DFT results

Rh6Bi3Te8Se (P1), close pair | PBEsol (remark: doubtful: the reference from which the result counts may be unsound) | pairwise interaction energy ΔE$_{int}$ (positive = repulsive): 0.055 eV
enargite (Cu$_3$AsS$_4$), I$_{S}$ defect (site 2 of 3), 1 in 16 | HSE06 (remark: doubtful: it includes the strain energy of another functional's geometry) | substitutional energy: 1.87 eV
HfCr$_2$CaO$_6$ (#146), Ni$_{Cr}$ defect (site 1 of 2), 1 in 8 | r²SCAN+rVV10 (remark: doubtful: it includes the strain energy of another functional's geometry) | substitutional energy: 3.71 eV
Ga$_3$YLa$_2$In$_3$ (#38) | PET-OMAD-S (machine-learned potential) | G$_H$: 26.04 GPa | VRH-averaged elastic modulus E: 68.39 GPa | maximum zone-centre vibrational frequency of the computational cell: 196.2 cm⁻¹ | InYGa–InLaGa mixing energy (P-62m endmembers as reference): 7.924 meV/atom | VRH Poisson's ratio: 0.313 | polycrystalline longitudinal sound velocity: 3.665 km s⁻¹
PbSe$_2$ (#140), (100) facet, 6.4 Å film | HSE06 | EA: 4.84 eV
Ga$_2$Mg (#139), (110) facet, 6.4 Å film | r²SCAN+SOC (remark: doubtful) | electronic DOS in a window of about ±0.2 eV centered on the Fermi energy: 0.370 states/eV per atom
Mo$_3$NbTi$_2$ (#38), (010) facet, 4.4 Å film | r²SCAN+SOC (remark: doubtful: it includes the strain energy of another functional's geometry) | surface energy σ: 2.49 J/m^2
Y2Sc3GaN6 (C2/m), (100) surface, 20.6 Å film | HISS | EA: 1.83 eV
ZnPt$_2$Ge$_2$ (#164) | PET-OMAD-S (machine-learned potential) | lowest ω$_{opt}$(Γ) (< 0 if imaginary): 64.93 cm⁻¹
MoNi2Si3 (R3m) | PBEsol | volume per atom: 13.5 Å3/atom
NdOBr (#129), (100) facet, 4.0 Å film | PBEsol | surface energy σ: 0.39 J/m^2
Pd$_3$Fr$_2$Te$_4$ (#69) | r2SCAN (remark: doubtful) | harmonic mean of the directional hole effective masses: 0.774 m0